DFT results

| compound | system | theory | remark | result |
|---|---|---|---|---|
| clean W(110) surface | reaction WF6 → WF5* + F* at a full inhibitor layer of aniline (bound by aniline → C6H6N* + ½ H2; 2.7 per nm²), lateral cell area: 1.48 nm² | r2SCAN+rVV10 | not checked against measurements; the inhibitors move aside, over an unknown barrier; the top may be a constrained point on the way into the layer | transition-state energy (relative to the separated reactants) -0.92 eV; shift of the transition-state energy by the inhibitor (inhibited less uninhibited surface, each at its best site) 1.18 eV |
| amorphous HfO2 with 6.7 OH/nm² | reaction O-H* + Y(MeCp)3 → O-Y(MeCp)2* + MeCpH (Y(MeCp)3 = tris(methylcyclopentadienyl)yttrium), lateral cell area: 1.19 nm² | ωB97M-V//r2SCAN+rVV10 | r2SCAN+rVV10 missed its lab check on barriers; a lower path may exist; one patch of a glass that a learned potential made | transition-state energy (relative to the separated reactants) -0.75 eV |